* monoclinic Al₂LuLaO₆ in P2₁/m: r²SCAN ΔE_f -3.57 eV per atom
* tetragonal cesium lanthanum double tungstate in P4/nnc: r²SCAN calculated E_g (direct) 5.00 eV
* orthorhombic CuKO in Pnma: a calculation of effective masses (r²SCAN on HSE06's structure, without spin-orbit coupling) r²SCAN mean hole effective mass m_h* 1.00 m0, DOS effective mass of electrons m_de 3.08 m0, minimum directional electron effective mass 0.76 m0, effective electron mass m_n* in the direction of largest mass 3.20 m0, energy of the next band above the CBM at the same k-point, relative to the CBM 0.48 eV, density of states effective mass of holes m_dh 10.17 m0
* Zr2Nb3Se in P4/nmm: linear response in r²SCAN electron-phonon coupling constant 1.23
* tetragonal ScGeB in I4₁md: r²SCAN mass per unit volume 5.19 g/cm3, decomposition energy ΔE_d (compound minus competing phases) 264 meV per atom, cohesive energy of the solid 5.17 eV per atom, electronic density of states at the Fermi level N(E_F) 0.08 per eV per atom
* hexagonal Be₂ZrScC₂ in P6̄m2: r²SCAN r2SCAN electron-phonon resistivity at 300 K in the lowest-resistivity direction 14.16 micro-ohm cm, maximum-to-minimum directional resistivity ratio from the r²SCAN functional 1.23, electrical resistivity due to phonon scattering at 77 K, calculated with Ziman's formula and the r2SCAN functional 0.73 micro-ohm cm, temperature coefficient of the phonon-limited resistivity at 300 K in r2SCAN 0.50 % per K, electron transport lifetime τ_tr at 300 K (Drude model, r2SCAN) 15.0 fs, intraband plasma energy at the r2SCAN level 4.49 eV
* Sb4O5 in Imm2, gap: HSE06, wavelength: 589, thickness: 500: HSE06 (with r²SCAN's spin-orbit coupling added) calculated band gap including spin-orbit coupling 3.01 eV, calculated lowest direct gap minus fundamental gap (SOC included) 0.09 eV
* monoclinic SnBaS₂ in P2₁/c: r²SCAN+rVV10 ε_s 15.1
* Na4I3Br in Pm-3m: r²SCAN+rVV10 V/N 31.1 Å^3/atom
* monoclinic GaMg₃Sb₃ in P2/m: r²SCAN ΔE_f -0.36 eV per atom
* tetragonal Ta₂RaN₄ in I4/mmm: r²SCAN ΔE_f -1.21 eV per atom
* cubic lead metagermanate in Pm3̄m: PBE ΔE_f -1.27 eV per atom
* RhAgH2 in R-3m: r²SCAN V/N 9.3 Å^3/atom
* tetragonal IrMo₂B₂ in P4/mbm: r²SCAN solar-weighted absorptance of a planar surface 42 %, −ε′/ε″ (633 nm) 0.00, optical reflectivity at a wavelength of 633 nm 54 %, luminous transmittance in daylight (10 nm film) 15 %, reflectivity difference ΔR between polarisations at λ = 633 nm 12 points, mean interband contribution to Im ε between 800 and 2500 nm 41.9
* orthorhombic Zn₂TeO₃Br₂ in Pccn: r²SCAN+rVV10 ε_s 8.2
* ZnScON in P3m1: r²SCAN mass per unit volume 5.05 g/cm3, decomposition energy ΔE_d (compound minus competing phases) -3 meV per atom, cohesive energy of the solid 5.27 eV per atom
* monoclinic ScAgTl₂Cl₆ in C2/m: PET-MAD, harmonic, on a structure that the potential relaxed and DFT didn't lowest Γ-point optical phonon frequency from a machine-learned potential (negative if imaginary) 14 cm⁻¹, maximum phonon frequency at Γ from a machine-learned interatomic potential (no NAC) 297 cm⁻¹, phonon ω_min over cell-doubling q (ML potential, < 0 if imaginary) -21 cm⁻¹, largest imaginary phonon frequency from a machine-learning potential (given as negative, 0 if none) -21 cm⁻¹, highest phonon wavenumber calculated with a machine-learning force field 335 cm⁻¹
* tetragonal TiGeTe in P4/nmm: optB86b-vdW mass per unit volume 7.11 g/cm3, electronic density of states at the Fermi level N(E_F) 0.32 per eV per atom
* tetragonal TlCsPo₄ in P4/mmm: r²SCAN+rVV10 ΔE_f -0.38 eV per atom
* NaLi3I4 in R-3m: r²SCAN, of the electrons alone, at long wavelengths birefringence 0.004, refractive index (RI) 1.918
* trigonal AsPTe₂I₂ in P3m1: r²SCAN DOS effective mass of electrons m_de 1.86 m0, minimum directional electron effective mass 0.52 m0, effective electron mass m_n* in the direction of largest mass 0.84 m0, energy of the next band above the CBM at the same k-point, relative to the CBM 0.36 eV, density of states effective mass of holes m_dh 2.80 m0, hole effective mass in the lightest direction 0.47 m0
* trigonal Be₂MgB₂ in P3̄m1: r²SCAN ΔE_f 0.49 eV per atom
* cubic Rh₂LiGe in Fm3̄m: r²SCAN ρ(300 K) 3.5 micro-ohm cm
* tetragonal HfPd₂Te₂ in I4̄2d: r²SCAN+rVV10 calculated E_g (direct) 0.60 eV